Calculated properties

r²SCAN predicts that an O atom (bonded to 2 In, 1 Ga and 1 Zn; 2.80 Å from the defect) at interstitial H (charge -1; as H on metal; nearest metals In at 1.9 Å, In at 1.9 Å, Ga at 2.8 Å, Ga at 2.8 Å and Zn at 3.2 Å) in amorphous InGaZnO₄ (remark: not checked against measurements; a learned potential made the glass; usually not the lowest form at this charge; includes a lasting rearrangement of the glass; without the cell's charged background, about 0.2 eV higher per unit of positive charge; with the core hole its sign may differ) has an initial-state contribution to the O 1s binding energy shift from the average over O atoms in the defect-free film of 0.16 eV and an initial-state O 1s core-level shift (CLS) from the same atom's binding energy in the pristine structure of -0.22 eV.